DFT results

LDA run on ordered ZrSe1.75S0.25 (Cm, #8) finished: mean atomic volume = 23.6 A^3/atom
HISS+SOC run on KScIn2Br6 (R3) finished: mean atomic volume = 36.7 A^3/atom